{"compound": "an extra Ir atom in amorphous silicon oxycarbide with 9% C and no H", "system": "charge +3, mean over cells' lowest sites", "method": "r2SCAN", "remark": "this method missed its lab check; the glass is a bond-switching model", "distance from Ir to its nearest atom [Å]": 1.82}
{"compound": "cubic metallic silver (Ag)", "space_group": "#225", "system": "substitutional Ir on the Ag site at the 1/2⟨110⟩ edge dislocation, Burgers vector 1/2⟨110⟩, line along ⟨112⟩, glide plane (111), one defect per 9.9 Å of line", "method": "PBEsol", "distance from Ir to its nearest atom (at the core) [Å]": 2.76, "Löwdin charge of Ir (at the core) [e]": -0.43, "distance of its best site from the core's centre [Å]": 6.4, "excess Voronoi volume of its best site in the clean core [%]": -2.1}
{"compound": "an extra Ir atom in amorphous SrTiO3", "system": "charge +3, mean over cells' lowest sites", "method": "r2SCAN", "remark": "this method missed its lab check; a learned potential made the glass", "distance from Ir to its nearest atom [Å]": 1.94}
{"compound": "Ir_i in amorphous GeSe2", "system": "charge -1, mean over cells' lowest sites", "method": "r2SCAN", "remark": "this method missed its lab check; a learned potential made the glass; the guest binds to a flaw of the glass in some cells", "distance from Ir to its nearest atom [Å]": 2.37}
{"compound": "cubic gold (Au)", "space_group": "#225", "system": "substitutional Ir (Au site) at the 1/2⟨110⟩ dislocation of 60° character, Burgers vector 1/2⟨110⟩, line along ⟨110⟩, glide plane (111), one defect per 8.7 Å of line", "method": "PBEsol", "distance from Ir to its nearest atom (in the bulk) [Å]": 2.85, "Löwdin charge of Ir (in the bulk) [e]": -0.25}